{"compound": "baddeleyite-type HfO2", "system": "complex formed by Sn substituting for Hf and an interstitial H atom (Sn(Hf)–H(i)), total spin moment of 1 μB in the 0 charge state and 0 μB in the -1 charge state, with a metastable structure in the -1 charge state", "method": "HSE06 hybrid DFT", "remark": "one charge is never the lowest (negative U); the host also self-traps holes; such values missed their lab check", "emission linewidth at 0 K for hole capture by the -1 charge state [eV]": 0.59}
{"compound": "4H-SiC", "space_group": "P63mc", "system": "Mg on Si's site next to interstitial C, on the quasi-cubic site of Si, net spin 0 μB at charge +2 and 1 μB at charge +1, in a metastable form at charge +1", "method": "HSE06 hybrid DFT", "remark": "the same atoms are lower as another defect; such values missed their lab check", "PL FWHM (0 K, electron capture, initial charge +2) [eV]": 0.38}
{"compound": "GaN", "system": "complex formed by Be substituting for Ga and a Ga-site vacancy (Be(Ga)–V(Ga)), total spin moment of 3 μB in the -1 charge state and 2 μB in the -2 charge state, with a metastable structure in the -2 charge state", "method": "r2SCAN meta-GGA", "remark": "the spin is unsure; such values missed their lab check", "PL FWHM (0 K, electron capture, initial charge -1) [eV]": 0.31, "emission linewidth at 0 K for hole capture by the -2 charge state [eV]": 0.34}
{"compound": "zinc-blende GaAs", "space_group": "F-43m", "system": "N on As's site next to a vacancy of As, net spin 0 μB at charge +1 and 1 μB at charge 0", "method": "HSE06 hybrid DFT", "remark": "one charge is never the lowest (negative U); such values missed their lab check", "emission linewidth at 0 K for hole capture by the 0 charge state [eV]": 0.17}
{"compound": "c-BN", "system": "N interstitial (N(i)), total magnetic moment 2 μB for q = +1 and 1 μB for q = 0", "method": "DD-r²SCAN", "remark": "such values missed their lab check", "PL FWHM (0 K, electron capture, initial charge +1) [eV]": 0.56, "emission linewidth at 0 K for hole capture by the 0 charge state [eV]": 0.65}
{"compound": "zinc-blende AlAs", "space_group": "F-43m", "system": "Al on As's site, net spin 2 μB at charge +2 and 3 μB at charge +1", "method": "HISS", "remark": "one charge is never the lowest (negative U); such values missed their lab check", "PL FWHM (0 K, electron capture, initial charge +2) [eV]": 0.33}
{"compound": "monoclinic Ga2O3", "system": "complex formed by S substituting for O and a Ga-site vacancy (S(O)–V(Ga)), Ga site with 4 O neighbours at a mean 1.84 Å and O site with 3 Ga neighbours at a mean 1.87 Å, magnetic moment 1 μ_B at q = +2 and 0 μ_B at q = +1, metastable configuration at q = +1", "method": "HISS", "remark": "it has rearranged away from the named sites; one charge is never the lowest (negative U); the same atoms are lower as another defect; the host also self-traps holes; such values missed their lab check", "emission linewidth at 0 K for hole capture by the +1 charge state [eV]": 0.56}
{"compound": "MgO", "system": "Pt substituting for Mg (Pt(Mg)), total magnetic moment 1 μB for q = +1 and 2 μB for q = 0", "method": "HISS", "remark": "a lower electronic state was found; such values missed their lab check", "PL FWHM (0 K, electron capture, initial charge +1) [eV]": 0.90}